1. Y$_3$Ru$_{0.25}$Rh$_{0.75}$ (Pnma), random substitutional alloy: r2SCAN mean atomic volume 27 Å³ per atom